At the vdW-DF3-opt2 level, rhombohedral bismuth cadmium palladium oxide (Bi₂CdPdO₆) (space group R3, no. 146) shows a volume of 13.8 Å³/atom.

At the a constant relaxation time in r²SCAN level, RbK2As (space group Fm-3m) (temperature: 600, doping: 21) shows a Seebeck coefficient with 10²¹ holes per cm³ at 600 K from the bands alone of 245 μV/K.

According to r2SCAN meta-GGA, cubic intermetallic Sc₂BeZn (space group Fm3̄m, no. 225) has a volume of 17.3 Å³/atom.

At the HSE06 with spin-orbit coupling level, TlPt2S3 (space group P-3m1) shows a computed band gap of 1.12 eV.

According to r²SCAN+rVV10, Tl2GeI4 (space group Pbam) has a computed band gap of 2.14 eV.

At the Boltzmann equation in PBEsol level, trigonal La₂O₂Se (space group P3̄m1, no. 164) shows a mean lattice thermal conductivity at 300 K by the Boltzmann equation in PBEsol of 10.26 W/(m K).

At the r²SCAN+U level, LiNbO3-type PbNiO₃ shows a volume of 11.8 Å³/atom.

At the r2SCAN meta-GGA level, La4O2N2Se (space group R3m) shows a formation energy of -2.53 eV/atom.

At the optB86b-vdW level, Tl2SnGeI6 (space group R3) shows a volume of 41.4 Å³/atom.

At the r²SCAN+rVV10 level, orthorhombic intermetallic Fe₃Pt₂Al (space group Cmmm, no. 65) shows a largest atomic moment of 3.04 μB, a magnetisation of 1.33 T, a size of the spin polarisation at Fermi level of 29 % and a lead of parallel spins over the best other order of 62 meV per magnetic atom.

According to r2SCAN meta-GGA, trigonal intermetallic Au₃GaBi₂ (space group P3m1, no. 156) has a net magnetic moment of 0.00 μB/atom.

According to HSE06 hybrid DFT, CsSbO(OH)4 (space group P-1) (remark: without LO-TO splitting) has a highest zone-center phonon frequency of 3724 cm-1.

At the r2SCAN meta-GGA level, hexagonal strontium copper beryllium silicide (Sr₂CuBeSi₂) (space group P6̄m2, no. 187) shows a formation energy of -0.36 eV/atom.

According to HSE06, on the structure from r²SCAN, elpasolite Cs₂KLuF₆ has an electronic permittivity in HSE06 of 2.11.

According to r²SCAN+rVV10 with independent particles and G0W0's gap, where absorption reaches 1 per μm, tetragonal magnesium indium tin phosphide (MgIn₂SnP₄) (space group I4̄, no. 82) (gap: G0W0, wavelength: 589, thickness: 500) has a photon energy at which absorption reaches 1 per μm of 1.77 eV.

According to a calculation of effective masses (r²SCAN on HSE06's structure, without spin-orbit coupling), trigonal magnesium zinc oxide (MgZn₂O₃) (space group P3̄m1, no. 164) has a hole mass in the lightest direction of 1.64 mₑ, a hole mass in the heaviest direction of 4.05 mₑ, a holes' distance to the next band at their edge of 0.00 eV, an electrons' least distance to the next band, among the states near their edge of 3.48 eV and a holes' least distance to the next band, among the states near their edge of 0.00 eV.